monoclinic HfO₂(1̄11) hydroxylated to 2.3 bridged and 2.3 terminal OH groups/nm², Cl atom (in Cl4Mo; bonded to Mo, and to Hf of the surface; Cl-Mo 2.61 Å, Cl-surface Hf 2.57 Å) of the adsorbed product of the step O-H* + MoCl5 → O-MoCl4* + HCl, areal coverage of 0.76 per square nanometer
functional: PBEsol ΔSCF on r²SCAN+rVV10 geometries
remark: its lab check passed, but had no case like this; the product may have lower forms
Cl 2p3/2 core ionization energy (relative to the vacuum level of the surface with no adsorbate, calibrated using one experimental peak): 203.42 eV

(101) surface of α-cristobalite SiO₂ with a single-silanol density of 4.9 nm⁻², Cl atom (in CHCl2HfO2; bonded to Hf; one of 2 alike) of the adsorbed product of the step O-HfCl3* + HCOOH → O-HfCl2(O2CH)* + HCl (earlier: HfCl4 binds at O-H and loses Cl as HCl), areal coverage of 0.61 per square nanometer
functional: r²SCAN ΔSCF on r²SCAN+rVV10 geometries
remark: its lab check passed, but had no case like this; the product may have lower forms
Cl 2p3/2 core ionization energy (relative to the vacuum level of the surface with no adsorbate, calibrated using one experimental peak): 204.79 eV

Si(100)-(2×1), with one OH and one H on each dimer, and every OH on the same side of the row, Cl atom (in Cl3Hf; bonded to Hf; one of 3 alike) of the adsorbed product of the step O-H* + HfCl4 → O-HfCl3* + HCl, coverage 0.85 per nm²
functional: r²SCAN ΔSCF on r²SCAN+rVV10 geometries
remark: its lab check passed, but had no case like this; the product may have lower forms
Cl 2p3/2 core ionization energy (relative to the vacuum level of the surface with no adsorbate, calibrated using one experimental peak): 203.59 eV

Ir(111), with a quarter layer of O in fcc hollows (2×2), Cl atom (in Cl2Si; bonded to Si) of reacted SiHCl3 (split into Cl2Si (on Ir and O), H (on O) and Cl (on Ir)), coverage 0.98 per nm²
functional: RPBE ΔSCF on r²SCAN+rVV10 geometries
remark: its lab check passed, but had no case like this; other products may be lower
chlorine 2p3/2 electron binding energy below the Fermi level after calibration against a single experimental peak: 198.97 eV